Computed values

Cu6InSn (space group P4/mmm), +0.5% biaxial strain in the (001) plane; PBE+D3(BJ); D(E) averaged from about 0.2 eV below to about 0.2 eV above EF 0.292 states/eV per atom; average in-plane stress (tensile positive) 0.866 GPa
hexagonal ordered In₀.₅Ga₀.₅O (space group P6₃/mmc, no. 194); rev-vdW-DF2; total-energy difference E − E_R3m -153.1 meV atom⁻¹
rhombohedral ordered Cd₀.₅Hg₀.₅S (space group R3m, no. 160); DFT-HSE06; computed minimum direct energy gap 1.163 eV
orthorhombic AgCoC₂ (space group Amm2, no. 38); DFT-PBE; cell volume per atom 10.9 Å³/atom